Simulation summary

InGaAlP₃ (#156), (0001) plane strained biaxially by +2% by AM05 => cell volume per atom 22.7 Å3/atom
alpha-Ga₂O₃ (#167) by GGA-PBE => heat of formation -1.81 eV/atom; vs lab value: Ga2O3 (monoclinic, C2/m): formation enthalpy = -1089.1 kJ/mol (298 K)
SnSi4C5 (P3m1), +0.8% biaxial strain in the (0001) plane by GW (G0W0 from PBE) => calculated Eg^dir 3.078 eV
PtNi₄Zn₅ (#12), +3% [100] uniaxial strain by GGA-PBEsol => cell volume per atom 12.2 Å3/atom
InAl₅P₂As₄ (#25), (010) plane strained biaxially by -1.2% by PET-OMat-S (machine-learned potential) => strain energy Es 3.076 meV per atom, direction-averaged in-plane stress σip (positive for tension) -1.748 GPa
ScNbO₄ (#115), at 6 GPa by DFT-LDA => direction-averaged hole mass mh (harmonic mean) 1.163 m0
SnPt₂S₆ (#164), (0001) plane strained biaxially by +2% by GLLB-SC => calculated band gap 0.47 eV
In₄Te₂SeS (#156), (0001) plane strained biaxially by -4.5% by PBE+D3(BJ) => cell volume per atom 29.6 Å3/atom